HSE06 + transition-state theory with a kT/h prefactor gives a regular O atom near the interface of amorphous SiO2 on β-Ga2O3(-201) (3.1 Å into the amorphous SiO2 from interface 2, total charge +1, reaction: O-H → H on another O, sought towards the channel's middle) (remark: one path at one site in one model; not checked against measurements) a log10 of the zero-point-corrected forward rate per second (at 125 °C) of 10.0, a log10 of the zero-point-corrected forward rate per second (at 400 °C) of 11.4, a log10 of the zero-point-corrected reverse rate per second (at 125 °C) of 1.3 and a log10 of the zero-point-corrected reverse rate per second (at 400 °C) of 6.3.
HSE06 + transition-state theory with a kT/h prefactor gives a silicon dangling bond back-bonded to three nitrogen atoms near the interface of Si3N4 on polar Al0.25Ga0.75N faces (5.1 Å into the amorphous Si3N4 from interface 2, the N face, (000-1), of Al0.25Ga0.75N against Si3N4, total charge 0, reaction: Si-H + H′2 → Si-H′ + HH′) (remark: one path at one site in one model; not checked against measurements) a log10 of the zero-point-corrected forward rate per second (at 125 °C) of -16.0 and a log10 of the zero-point-corrected forward rate per second (at 400 °C) of -4.0.
r2SCAN+rVV10 + transition-state theory with a kT/h prefactor predicts that an N dangling-bond defect (two Si back bonds) near the nitrogen-incorporated SiO2/Si(110) interface (0.3 Å into the amorphous SiO2 from interface 2, total charge 0, reaction: N• + H2 → N-H + H) (remark: one path at one site in one model; the released atom ends up bonded, not free; not checked against measurements) has a log10 of the zero-point-corrected forward rate per second (at 125 °C) of 6.4, a log10 of the zero-point-corrected forward rate per second (at 400 °C) of 9.3, a log10 of the zero-point-corrected reverse rate per second (at 125 °C) of -3.3 and a log10 of the zero-point-corrected reverse rate per second (at 400 °C) of 3.5.
HISS + transition-state theory with a kT/h prefactor gives near-interfacial V_O in an amorphous HfO2/In3GaZn2O8 bilayer, both layers amorphous (6.4 Å into the amorphous In3GaZn2O8 from interface 1, total charge +2, reaction: H in the O vacancy + H on a nearby anion → the vacancy + H2) (remark: one path at one site in one model; the reactants have a lower arrangement; not checked against measurements) a log10 of the zero-point-corrected forward rate per second (at 125 °C) of -0.8 and a log10 of the zero-point-corrected forward rate per second (at 400 °C) of 5.0.
HISS + transition-state theory with a kT/h prefactor gives an As dangling bond (backed by two Ga and one Al) near the interface of Al2O3 on As-terminated GaAs(001) (1.0 Å into the GaAs from interface 2, the lower As-terminated (001) face of GaAs against Al2O3, total charge 0, reaction: As• + H2 → As-H + H) (remark: one path at one site in one model; the released atom ends up bonded, not free; not checked against measurements) a log10 of the zero-point-corrected forward rate per second (at 125 °C) of 5.2 and a log10 of the zero-point-corrected forward rate per second (at 400 °C) of 8.6.
HISS + transition-state theory with a kT/h prefactor gives a silicon dangling bond back-bonded to three nitrogen atoms near the interface of Si3N4 on polar GaN faces (1.0 Å into the amorphous Si3N4 from interface 2, the N face, (000-1), of GaN against Si3N4, total charge 0, reaction: Si-H + H′2 → Si-H′ + HH′) (remark: one path at one site in one model; not checked against measurements) a log10 of the zero-point-corrected forward rate per second (at 125 °C) of -11.9, a log10 of the zero-point-corrected forward rate per second (at 400 °C) of -1.5, a log10 of the zero-point-corrected reverse rate per second (at 125 °C) of -20.9 and a log10 of the zero-point-corrected reverse rate per second (at 400 °C) of -6.8.
HSE06 + transition-state theory with a kT/h prefactor predicts that a regular Ge-Ge bond near the Ge(001)/GeO2 interface (nitrided GeO2) (1.1 Å into the Ge from interface 2, total charge 0, reaction: among the atoms of Ge-Ge + H2O, a step that breaks Ge-Ge and O-H and forms Ge-H and Ge-H) (remark: one path at one site in one model; a more direct path may be much lower; not checked against measurements) has a log10 of the zero-point-corrected forward rate per second (at 125 °C) of -13.2, a log10 of the zero-point-corrected forward rate per second (at 400 °C) of -2.3, a log10 of the zero-point-corrected reverse rate per second (at 125 °C) of -1.5 and a log10 of the zero-point-corrected reverse rate per second (at 400 °C) of 4.6.
HISS + transition-state theory with a kT/h prefactor predicts that a regular O atom near the interface of amorphous Al2O3 on bixbyite In2O3(001) (5.1 Å into the amorphous Al2O3 from interface 2, total charge +1, reaction: O-H → H on another O, sought towards the channel's middle) (remark: one path at one site in one model; the reactants have a lower arrangement; not checked against measurements) has a log10 of the zero-point-corrected forward rate per second (at 125 °C) of 8.3 and a log10 of the zero-point-corrected forward rate per second (at 400 °C) of 10.4.
HSE06 + transition-state theory with a kT/h prefactor gives an O vacancy near the interface of HfO2/SiO2 on Si0.75Ge0.25(001) strained to Si (0.7 Å into the amorphous SiO2 from interface 1, the upper (001) face of Si0.75Ge0.25 against SiO2, total charge 0, reaction: Si-Si + H2 → Si-H + H-Si) (remark: one path at one site in one model; the reactants have a lower arrangement; not checked against measurements) a log10 of the zero-point-corrected forward rate per second (at 125 °C) of -1.4 and a log10 of the zero-point-corrected forward rate per second (at 400 °C) of 4.7.
r2SCAN + transition-state theory with a kT/h prefactor gives AsGaIn≡As• near Al2O3 on As-terminated In0.5Ga0.5As(001) (1.4 Å into the In0.5Ga0.5As from interface 2, the lower As-terminated (001) face of In0.5Ga0.5As against Al2O3, total charge +1, reaction: As-H + H on an anion → bare As + H2) (remark: one path at one site in one model; the bonds that change differ from those named; not checked against measurements) a log10 of the zero-point-corrected forward rate per second (at 125 °C) of 3.7 and a log10 of the zero-point-corrected forward rate per second (at 400 °C) of 7.7.
HISS + transition-state theory with a kT/h prefactor gives a Si dangling bond (backed by two Si and one O) near the interface of HfO2/SiO2 on Si(001) (model 2) (0.5 Å into the Si from interface 1, the upper (001) face of Si against SiO2, total charge +1, reaction: Si-H + H on an anion → bare Si + H2) (remark: one path at one site in one model; the reactants have a lower arrangement; the same calculation in HSE06 missed its lab check) a log10 of the zero-point-corrected forward rate per second (at 125 °C) of 2.8 and a log10 of the zero-point-corrected forward rate per second (at 400 °C) of 7.1.
r2SCAN + transition-state theory with a kT/h prefactor predicts that a C dangling bond (backed by three C, a C on a Si site of the top layer) near the interface of SiO2 on the polar faces of 4H-SiC (model 4) (0.9 Å into the 4H-SiC from interface 1, the Si face, (0001), of 4H-SiC against SiO2, total charge -1, reaction: C-H + H in a bond of the channel → bare C + H2) (remark: one path at one site in one model; the bonds that change differ from those named; the same calculation in HSE06 missed its lab check) has a log10 of the zero-point-corrected forward rate per second (at 125 °C) of -5.3, a log10 of the zero-point-corrected forward rate per second (at 400 °C) of 2.4, a log10 of the zero-point-corrected reverse rate per second (at 125 °C) of 6.9 and a log10 of the zero-point-corrected reverse rate per second (at 400 °C) of 9.6.
HISS + transition-state theory with a kT/h prefactor gives an O vacancy near the interface of orthorhombic Hf0.5Zr0.5O2(100) on amorphous SiO2 (1.8 Å into the amorphous SiO2 from interface 1, total charge 0, reaction: Si-Si + H2 → Si-H + H-Si) (remark: one path at one site in one model; may include a change elsewhere in the stack; not checked against measurements) a log10 of the zero-point-corrected forward rate per second (at 125 °C) of -18.9 and a log10 of the zero-point-corrected forward rate per second (at 400 °C) of -5.7.
HISS + transition-state theory with a kT/h prefactor gives an In dangling bond (back-bonded to two As and one O) near the HfO2/In-terminated InAs(001) interface (0.3 Å into the InAs from interface 1, the upper cation-terminated (001) face of InAs against HfO2, total charge +1, reaction: In-H + H on an anion → bare In + H2) (remark: one path at one site in one model; an end point may not be fully relaxed; not checked against measurements) a log10 of the zero-point-corrected forward rate per second (at 125 °C) of 2.2 and a log10 of the zero-point-corrected forward rate per second (at 400 °C) of 6.8.
r2SCAN + transition-state theory with a kT/h prefactor gives a silicon dangling bond backed by two Si and one Ge near the interface of SiO2 on Si0.5Ge0.5(001) biaxially strained to Si (0.8 Å into the Si0.5Ge0.5 from interface 2, total charge 0, reaction: Si• + H2O → Si-OH + H) (remark: one path at one site in one model; the released atom ends up bonded, not free; not checked against measurements) a log10 of the zero-point-corrected forward rate per second (at 125 °C) of 2.6, a log10 of the zero-point-corrected forward rate per second (at 400 °C) of 7.1, a log10 of the zero-point-corrected reverse rate per second (at 125 °C) of -6.6 and a log10 of the zero-point-corrected reverse rate per second (at 400 °C) of 1.6.
HSE06 + transition-state theory with a kT/h prefactor gives an O vacancy near the interface of amorphous Al2O3 on amorphous InGaZnO4 (0.2 Å into the amorphous InGaZnO4 from interface 1, total charge +2, reaction: H in the O vacancy + H on a nearby anion → the vacancy + H2) (remark: one path at one site in one model; not checked against measurements) a log10 of the zero-point-corrected forward rate per second (at 125 °C) of -5.4, a log10 of the zero-point-corrected forward rate per second (at 400 °C) of 2.3, a log10 of the zero-point-corrected reverse rate per second (at 125 °C) of 3.9 and a log10 of the zero-point-corrected reverse rate per second (at 400 °C) of 7.8.
HSE06 + transition-state theory with a kT/h prefactor gives oxygen vacancy near the a-SiO2/a-InGaZnO4 interface (model 2) (2.3 Å into the amorphous InGaZnO4 from interface 1, total charge 0, reaction: the O vacancy + H2 → 2 H on its cations) (remark: one path at one site in one model; not checked against measurements) a log10 of the zero-point-corrected forward rate per second (at 125 °C) of 2.0, a log10 of the zero-point-corrected forward rate per second (at 400 °C) of 6.7, a log10 of the zero-point-corrected reverse rate per second (at 125 °C) of -7.9 and a log10 of the zero-point-corrected reverse rate per second (at 400 °C) of 0.8.
HSE06+D3(BJ) + transition-state theory with a kT/h prefactor predicts that an O vacancy near the interface of amorphous SiO2 on monolayer MoS2 (2.5 Å into the amorphous SiO2 from interface 1, total charge 0, reaction: Si-Si + HF → Si-F + H-Si) (remark: one path at one site in one model; not checked against measurements) has a log10 of the zero-point-corrected forward rate per second (at 125 °C) of 1.2, a log10 of the zero-point-corrected forward rate per second (at 400 °C) of 6.2, a log10 of the zero-point-corrected reverse rate per second (at 125 °C) of -33.2 and a log10 of the zero-point-corrected reverse rate per second (at 400 °C) of -14.1.
RPBE + transition-state theory with a kT/h prefactor predicts that near-interfacial V_O in an amorphous Al2O3/SiO2 bilayer, both layers amorphous (1.2 Å into the amorphous Al2O3 from interface 1, total charge 0, reaction: the O vacancy + H2 → 2 H on its cations) (remark: one path at one site in one model; not checked against measurements) has a log10 of the zero-point-corrected forward rate per second (at 125 °C) of 7.9, a log10 of the zero-point-corrected forward rate per second (at 400 °C) of 10.2, a log10 of the zero-point-corrected reverse rate per second (at 125 °C) of -19.9 and a log10 of the zero-point-corrected reverse rate per second (at 400 °C) of -6.3.
HSE06 + transition-state theory with a kT/h prefactor gives near-interfacial V_O in an amorphous HfO2/InGaZnO4 bilayer, both layers amorphous (0.8 Å into the amorphous InGaZnO4 from interface 1, total charge +2, reaction: H in the O vacancy + H on a nearby anion → the vacancy + H2) (remark: one path at one site in one model; not checked against measurements) a log10 of the zero-point-corrected forward rate per second (at 125 °C) of -3.4, a log10 of the zero-point-corrected forward rate per second (at 400 °C) of 3.5, a log10 of the zero-point-corrected reverse rate per second (at 125 °C) of 7.7 and a log10 of the zero-point-corrected reverse rate per second (at 400 °C) of 10.0.
HISS + transition-state theory with a kT/h prefactor gives near-interfacial V_O in an amorphous Al2O3/In3GaZn2O8 bilayer, both layers amorphous (2.6 Å into the amorphous In3GaZn2O8 from interface 1, total charge +2, reaction: among the atoms of H in the O vacancy + H on a nearby anion, a step that breaks In-H, Zn-H and O-H and forms In-H and O-H) (remark: one path at one site in one model; a more direct path may be much lower; not checked against measurements) a log10 of the zero-point-corrected forward rate per second (at 125 °C) of -10.9, a log10 of the zero-point-corrected forward rate per second (at 400 °C) of -0.9, a log10 of the zero-point-corrected reverse rate per second (at 125 °C) of -9.3 and a log10 of the zero-point-corrected reverse rate per second (at 400 °C) of 0.0.
r2SCAN + transition-state theory with a kT/h prefactor gives an O vacancy close to the o-Hf0.5Zr0.5O2(100)/a-Al2O3 heterointerface (0.0 Å into the amorphous Al2O3 from interface 1, total charge +1, reaction: H in the O vacancy → the vacancy + H on a nearby anion) (remark: one path at one site in one model; not checked against measurements) a log10 of the zero-point-corrected forward rate per second (at 125 °C) of -20.3 and a log10 of the zero-point-corrected forward rate per second (at 400 °C) of -6.5.
HISS + transition-state theory with a kT/h prefactor predicts that near-interfacial V_O in an amorphous HfO2/InGaZn4O7 bilayer, both layers amorphous (0.6 Å into the amorphous InGaZn4O7 from interface 1, total charge +2, reaction: H in the O vacancy + H on a nearby anion → the vacancy + H2) (remark: one path at one site in one model; not checked against measurements) has a log10 of the zero-point-corrected forward rate per second (at 125 °C) of 3.4 and a log10 of the zero-point-corrected forward rate per second (at 400 °C) of 7.5.
r2SCAN + transition-state theory with a kT/h prefactor gives a Ge dangling bond (backed by two Ge and one Si) near the interface of SiO2 on relaxed Si0.25Ge0.75(001) (0.5 Å into the Si0.25Ge0.75 from interface 2, total charge 0, reaction: Ge• + H2 → Ge-H + H) (remark: one path at one site in one model; the released atom ends up bonded, not free; more than one step, with one saddle converged; the same calculation in HSE06 missed its lab check) a log10 of the zero-point-corrected forward rate per second (at 125 °C) of -4.3 and a log10 of the zero-point-corrected forward rate per second (at 400 °C) of 3.0.